crystal  symmetry  theory  remark  elastic constant C11 [GPa]  elastic constant C12 [GPa]  elastic constant C44 [GPa]
Nb (niobium)  Fm3̄m  DFT (PBEsol)  doubtful: the cell is unstable against strain in DFT  -21.95  272.6  -61.22